SiH3N(CH3)2* dissociation to N(CH3)2* and SiH3* on the Si-terminated Mo3Si(110) surface at a precoverage of 8.9 Cl nm⁻² (simulation cell of 1.35 nm² in the surface plane) was studied in harmonic transition-state theory on rev-vdW-DF2 (remark: this method missed its lab check on clean surfaces' barriers; the surface itself rearranges; the layer rearranges into a higher form than its reference, and a lower one may exist; may be too fast, as any rise to the separated fragments isn't counted), where its log₁₀ of the forward rate constant k_f (s⁻¹) at 200 °C equals -22.2, its log₁₀ of the forward rate constant k_f (s⁻¹) at 300 °C equals -16.6, its log₁₀ of the forward rate constant k_f (s⁻¹) at 400 °C equals -12.7 and its log10 of the reactive uptake coefficient at 300 °C, excluding site blocking by the layer equals -29.4.
Within ωB97M-V/SMD//B3LYP-D4, the third intermediate in the aqueous cleavage of the Si-Si bond of SiF3-Si(SiH3)(GeH3)2 (a cluster model of SiGe) by OH⁻ (3 further explicit waters, etchant at 1 mol/L, associative path; at this point: with the bond broken and a new group on the center) is found to have an intrinsic atomic orbital (IAO) charge on the Si center of 2.07 e, a q_IAO(leaving Si) of -0.42 e and a Si-O Wiberg bond order (new bond) of 1.01.
Within r2SCAN, Si3Ge in the P-4m2 structure with 1.04% substitution of Si by Te (3.8×10²⁰ cm⁻³) (ordered alloy, neutral dopants (periodic supercell), site neighbored by 2 Si and 2 Ge, pristine r2SCAN lattice, site symmetry mm2, spin-orbit coupling excluded) (remark: not checked against measurements; another form is close in energy, and other methods may prefer it) is found to have an E_F relative to the CB edge (undoped host, rigid bands, equal number of added electrons) of 0.403 eV and a N(E_F) of the undoped host with rigid bands filled to the same electron concentration of 4.2e+21 per eV per cm³.
The etch step COF2(g) → COF (on 1 S) + F (on 1 Zn) (COF2 breaking its C-F bond) on zb-ZnS(110), bare (lateral cell area of 1.22 nm²) was studied in r²SCAN+rVV10, where its ΔZPE of activation from the adsorbed state equals -0.05 eV, its ZPE correction to E_TS (referenced to separated reactants) equals -0.02 eV, its ZPE correction to E_ads before reaction equals 0.03 eV and its zero-point contribution to the reaction energy, referenced to the separated reactants and taken to the product equals -0.02 eV.
An interstitial vanadium atom in tetragonal rutile tin(IV) oxide (most stable configuration on the diffusion path) was studied in HSE06 (remark: the supercell may bias an open shell's anisotropy; not checked against measurements), where its lowest principal value of the force dipole tensor at defect charge q = +4, Fermi level at the top of the valence band (positive when it dilates the crystal) equals 11.3 eV, its median eigenvalue of P_ij for q = +4 and E_F = E_v (positive = lattice expansion) equals 11.4 eV and its highest elastic dipole principal value for the defect with charge +4, Fermi level at the top of the valence band (expansion positive) equals 21.0 eV.
An In atom (bonded to 5 O; to 6 O without the defect; 2.59 Å from the defect) at an O vacancy with one H 3.6 Å away (charge -1; as H on metal; the missing O was bonded to 3 In and 1 Ga; the metals nearest to the vacant site are Ga at 1.3 Å, In at 1.7 Å, In at 2.6 Å, In at 2.6 Å and In at 3.7 Å) in amorphous In-Ga oxide (In:Ga = 3:1) was studied in r2SCAN (remark: not checked against measurements; a learned potential made the glass; metals trap two of the electrons, and in HSE06 such forms are almost never as stable as charge +1; without the cell's charged background, about 0.2 eV higher per unit of positive charge; with the core hole its sign may differ), where its initial-state contribution to the In 1s binding energy shift from the average over In atoms in the defect-free film equals 0.15 eV and its In 1s binding energy shift in the initial-state approximation, relative to the same atom without the defect equals 0.07 eV.
Within r2SCAN, an O atom (bonded to 3 In and 1 Ga; to 2 In and 1 Ga without the defect; 3.06 Å from the defect) at an O vacancy (charge 0; the missing O was bonded to 2 In, 1 Ga and 1 Zn; nearest metals Ga at 1.4 Å, In at 2.0 Å, In at 2.2 Å, Zn at 2.6 Å and Ga at 3.2 Å) in amorphous indium gallium zinc oxide with an atomic ratio of In:Ga:Zn = 3:1:1 (remark: such values missed their lab check; a learned potential made the glass; it may ionize in a larger cell) is found to have a ¹⁷O quadrupole coupling C_Q (eQV_zz/h) of 3.26 MHz and an asymmetry parameter η of the electric field gradient tensor of 0.20.
Within LAK on r²SCAN geometries, an O atom (bonded to 1 In and 3 Zn; 2.94 Å from the defect) at an O vacancy (charge +2; the missing O was bonded to 2 In and 1 Zn; nearest metals In at 2.3 Å, Zn at 2.4 Å, In at 2.6 Å, Zn at 2.9 Å and In at 3.1 Å) in amorphous indium gallium zinc oxide with an atomic ratio of In:Ga:Zn = 4:1:1 (remark: such values missed their lab check; a learned potential made the glass) is found to have a ¹⁷O quadrupole coupling C_Q (eQV_zz/h) of -0.81 MHz.
Within rev-vdW-DF2//r²SCAN+rVV10, AcOH adsorbed on the bare GaP(110) surface (not dissociated, surface concentration 0.80E14 cm-2) (remark: the same calculation in r2SCAN+rVV10 missed its lab check) is found to have an E_slab+ads − E_slab − E_ads,free of -0.99 eV.
Within rev-vdW-DF2, the reaction AlClI* → AlCl* + I* on Al-terminated Ni2Al3(10-11) (remark: this method missed its lab check) is found to have a reaction barrier measured from the adsorbed reactant of 0.13 eV.
the dissociation of adsorbed CH3CH2OH into adsorbed CH3CHOH and H on I-precovered Mo(110) (5.3 I atoms per nm²) (simulation cell of 1.12 nm² in the surface plane) was studied in optB88-vdW//rev-vdW-DF2 (remark: the same calculation in rev-vdW-DF2 missed its lab check on clean surfaces' barriers; the layer rearranges into a higher form than its reference, and a lower one may exist; the barrier may be too high, as the path starts above the reactants' lowest state), where its reaction barrier measured from the adsorbed reactant equals 1.29 eV and its reverse activation barrier from the separately adsorbed products equals 0.83 eV.
Within rev-vdW-DF2, a parallel GaS bilayer along the AbbA BccB → AbbA CaaC sliding path (out-of-plane pressure of 4 GPa, stacking labeled bottom to top, anions in uppercase) (remark: the same calculation in r2SCAN+rVV10 missed its lab check) is found to have a shear DW width (FK model) of 2.39 nm.